Calculated properties

SrNi2BiSb [P21/m] was studied in r2SCAN, where its mass density equals 8.22 g/cc.
Na2TlGdO4 [Fmmm] was studied in r2SCAN, where its mean combined spin moment of each Gd atom and the polarization it induces equals 7 Bohr magnetons.
La2Cu3Ga4Al [P-4m2] was studied in r2SCAN, where its average QTAIM atomic volume of La equals 22.1 Å^3, its average QTAIM atomic volume of Cu equals 17.0 Å^3, its average QTAIM atomic volume of Ga equals 20.0 Å^3 and its average QTAIM atomic volume of Al equals 12.1 Å^3.
Al2SiO5 [Pm] was studied in r²SCAN shifted to the HSE06 gap, where its direct-transition absorption onset at α = 1 × 10⁴ cm⁻¹ equals 7.09 eV, its calculated offset of the absorption onset above the band gap equals 0.92 eV, its direct-transition absorption onset at α = 10 × 10⁴ cm⁻¹ equals 8.45 eV, its 589 nm absorption coefficient due to k-conserving transitions equals 0.00 per μm and its ideal solar conversion efficiency of a 0.5 micron thick PV cell without phonon-assisted absorption equals 0.0 %.